When AlCoO3 (space group P21/m) is calculated with r2SCAN+U+rVV10, the crystallographic density D_x is 4.51 g/cm3 and the formation energy with respect to competing phases is 174 meV atom⁻¹.

When Bi4Ba3Li4 (space group Immm) is calculated with r2SCAN+rVV10, the crystallographic density D_x is 6.40 g/cm3, the formation energy with respect to competing phases is -8 meV atom⁻¹, the cohesive energy (E_coh) is 3.08 eV/atom and the D(E_F) is 0.14 per eV per atom.

When Pd32C (space group Pm-3m) (NM calculation) is calculated with r2SCAN, the crystallographic density D_x is 11.68 g/cm3, the cohesive energy (E_coh) is 4.18 eV/atom and the D(E_F) is 1.826 per eV per atom.

When AlMg2AgSe4 (space group Pmn21) is calculated with r2SCAN, the crystallographic density D_x is 4.07 g/cm3, the formation energy with respect to competing phases is -1 meV atom⁻¹ and the cohesive energy (E_coh) is 3.61 eV/atom.

We ran PBEsol on ZrRuSi (space group P-62m) and found that its crystallographic density D_x is 7.83 g/cm3, its formation energy with respect to competing phases is 7 meV atom⁻¹ and its D(E_F) is 0.44 per eV per atom.

When telluronevskite (Bi3TeSe2) is calculated with r2SCAN+rVV10, the crystallographic density D_x is 7.98 g/cm3, the formation energy with respect to competing phases is 2 meV atom⁻¹, the cohesive energy (E_coh) is 2.91 eV/atom and the D(E_F) is 0.05 per eV per atom.

We ran r2SCAN on MoW12Al7O48 (space group P1) and found that its crystallographic density D_x is 5.08 g/cm3, its formation energy with respect to competing phases is 25 meV atom⁻¹ and its cohesive energy (E_coh) is 6.40 eV/atom.

When AlZnSbTe (space group Pmn21) is calculated with r2SCAN+rVV10, the crystallographic density D_x is 4.95 g/cm3, the formation energy with respect to competing phases is 9 meV atom⁻¹ and the cohesive energy (E_coh) is 3.06 eV/atom.

We ran r2SCAN on Pd3Nb2Se8 (space group Pbam) and found that its crystallographic density D_x is 6.19 g/cm3, its formation energy with respect to competing phases is -44 meV atom⁻¹ and its cohesive energy (E_coh) is 4.22 eV/atom.

When BiGaTe (space group Pnma) is calculated with r2SCAN+rVV10, the crystallographic density D_x is 7.20 g/cm3, the formation energy with respect to competing phases is 24 meV atom⁻¹ and the cohesive energy (E_coh) is 2.95 eV/atom.

We ran r2SCAN+rVV10 on SnIr2La2 (space group C2/c) and found that its crystallographic density D_x is 11.08 g/cm3, its formation energy with respect to competing phases is -6 meV atom⁻¹, its cohesive energy (E_coh) is 6.28 eV/atom and its D(E_F) is 0.56 per eV per atom.

We ran r2SCAN on Y3RuO7 (space group C2221) and found that its crystallographic density D_x is 5.61 g/cm3, its formation energy with respect to competing phases is -9 meV atom⁻¹ and its cohesive energy (E_coh) is 6.55 eV/atom.

When SnGaSr (space group P63/mmc) is calculated with PBEsol, the crystallographic density D_x is 5.58 g/cm3, the formation energy with respect to competing phases is -7 meV atom⁻¹ and the D(E_F) is 0.17 per eV per atom.

We ran r2SCAN+rVV10 on BaSn3S4 (space group Cm) and found that its crystallographic density D_x is 4.92 g/cm3, its formation energy with respect to competing phases is 39 meV atom⁻¹ and its cohesive energy (E_coh) is 4.11 eV/atom.

When Zr6ON5 (space group C2/m) is calculated with r2SCANh, the crystallographic density D_x is 7.30 g/cm3 and the formation energy with respect to competing phases is 71 meV atom⁻¹.

We ran r2SCAN on M'-LuTaO4 (space group P2/c) and found that its crystallographic density D_x is 9.74 g/cm3, its formation energy with respect to competing phases is -63 meV atom⁻¹ and its cohesive energy (E_coh) is 7.43 eV/atom. In the lab, LuTaO4 (phase not stated) shows a density of 9.75 g/cm³.

When Bi2Ba3TeO9 (space group P-3c1) is calculated with r2SCAN, the crystallographic density D_x is 7.39 g/cm3, the formation energy with respect to competing phases is -4 meV atom⁻¹ and the cohesive energy (E_coh) is 4.65 eV/atom.

We ran r2SCAN+rVV10 on Cu2InAlTe4 (space group I-4) and found that its crystallographic density D_x is 5.70 g/cm3, its formation energy with respect to competing phases is 2 meV atom⁻¹ and its cohesive energy (E_coh) is 3.45 eV/atom.

When CsCl-type InY is calculated with r2SCAN, the crystallographic density D_x is 6.39 g/cm3, the formation energy with respect to competing phases is 17 meV atom⁻¹, the cohesive energy (E_coh) is 3.86 eV/atom and the D(E_F) is 0.46 per eV per atom.

When Ba2MnO4 (space group I4/mmm) is calculated with r2SCAN, the crystallographic density D_x is 6.41 g/cm3, the formation energy with respect to competing phases is 30 meV atom⁻¹ and the cohesive energy (E_coh) is 5.32 eV/atom.

When ditungsten nitride (space group P63/mmc) is calculated with r2SCAN+rVV10, the crystallographic density D_x is 17.55 g/cm3, the formation energy with respect to competing phases is 55 meV atom⁻¹, the cohesive energy (E_coh) is 7.50 eV/atom and the D(E_F) is 0.53 per eV per atom. In the lab, W2N (cubic, Fm-3m) shows a density of 17.7 g/cm³.

We ran r2SCAN on Ag9Mg3Ca2 (space group C222) and found that its crystallographic density D_x is 6.67 g/cm3, its formation energy with respect to competing phases is 12 meV atom⁻¹, its cohesive energy (E_coh) is 2.72 eV/atom and its D(E_F) is 0.31 per eV per atom.

We ran r2SCAN+rVV10 on CdAg2SiTe4 (space group I-4) and found that its crystallographic density D_x is 5.79 g/cm3, its formation energy with respect to competing phases is 5 meV atom⁻¹ and its cohesive energy (E_coh) is 2.98 eV/atom.

When TlSc3O (space group Pm-3m) is calculated with r2SCAN+rVV10, the crystallographic density D_x is 6.84 g/cm3, the formation energy with respect to competing phases is -24 meV atom⁻¹, the cohesive energy (E_coh) is 5.15 eV/atom and the D(E_F) is 0.60 per eV per atom.